Calculated properties

Task: estimate the r2SCAN result for Ta2NbRe4 [C2/m, #12].
Answer: volume per atom 16 Å³/atom